Crystal & System & Theory & Remark & Atomic charge of Ga from Bader analysis [e] & Q$_{Bader}$(ligands, total) [e] & Δz(Ga), outward positive [angstrom] & Shortest Ga–surface bond length [angstrom] & CN of Ga to the surface (remaining bonds, excluding ligands) \\
\hline
amorphous form of GaF$_{3}$ & top Ga atom (originally bonded to 5 F) carrying 2 hfac (the surface has 2 F fewer), 1.39 nm² surface cell & r2SCAN+rVV10 & crowded by its periodic images; one site of one small amorphous model & 2.18 & -1.35 & 0.60 & 1.93 & 3 \\